Calculated properties

PBEsol ΔSCF on r2SCAN+rVV10 geometries gives a surface Zn atom (bonded to 3 O, and to Cl of the adsorbate; 1.4 Å below the adsorbate-free surface's top heavy atom; Zn-O 1.95 to 1.97 Å, Zn-adsorbate Cl 2.44 Å) beside intact adsorbed HfCl4 on hydroxylated wurtzite ZnO(0001), with 5.6 bridging OH per nm² (coverage 0.92 per nm²) (remark: its lab check passed, but had no case like this; the slab has an unscreened polarization field; the slab's own field lowers the top's lines by roughly 0.2 eV against the substrate's; its calibration, in a metal, may not carry over; a bond of the surface opens) a Zn 2p3/2 core ionization energy (relative to the vacuum level of the surface with no adsorbate, calibrated using one experimental peak) of 1024.76 eV. PBEsol ΔSCF on r2SCAN+rVV10 geometries predicts that a surface Zn atom (bonded to 4 O; 2.6 Å below the adsorbate-free surface's top heavy atom) beside the adsorbed product of the step O-H* + O-AlEt2* → (O)2AlEt* + C2H6 (earlier: AlEt3 monomer binds at O-H and loses Et as C2H6) on amorphous InGaZnO4 with 6.9 OH per nm² (coverage 0.86 per nm²) (remark: its lab check passed, but had no case like this; one small patch, and a learned potential made the glass; the surface is metastable, as it has a lower form; its calibration, in a metal, may not carry over; the product may have lower forms) has a Zn 2p3/2 core ionization energy (relative to the vacuum level of the surface with no adsorbate, calibrated using one experimental peak) of 1025.87 eV. r2SCAN ΔSCF on r2SCAN+rVV10 geometries predicts that a Zn atom (bonded to 3 O of the surface) of the adsorbed product of the step O-H* + O-ZnMe* → (O)2Zn* + CH4 (earlier: ZnMe2 binds at O-H and loses Me as CH4) on amorphous SiO₂ with a surface OH density of 4.1 nm⁻² (coverage 0.69 × 10¹⁴ cm⁻²) (remark: its lab check passed, but had no case like this; one small patch, and a learned potential made the glass; the surface is metastable, as it has a lower form; its calibration, in a metal, may not carry over; the product may have lower forms) has a Zn 2p3/2 core ionization energy (relative to the vacuum level of the surface with no adsorbate, calibrated using one experimental peak) of 1028.90 eV.